Simulation summary

We ran r2SCAN+rVV10 on rev-vdW-DF2 geometries on an ordered monolayer of the phosphonic acid C8H19O3P (R-PO(OH)2 → RPO3* + H2, R = octyl) on pristine Al(111) (remark: not checked against measurements; a thicker slab binds a little more weakly; a small difference, which magnifies errors) and found that its grafting energy per additional molecule between grafting densities of 3.63 and 4.15 nm⁻² (negative = favourable) is -4.1 eV.

We ran optB88-vdW on rev-vdW-DF2 geometries on an ordered monolayer of the carboxylic acid C9H18O2 (R-COOH → RCOO* + H*, R = octyl, H* on a surface anion) on clean rutile TiO2 (110) surface (remark: not checked against measurements; sensitive to the slab's thickness; a small difference, which magnifies errors) and found that its grafting energy per additional molecule between grafting densities of 2.61 and 3.49 nm⁻² (negative = favourable) is -2.5 eV.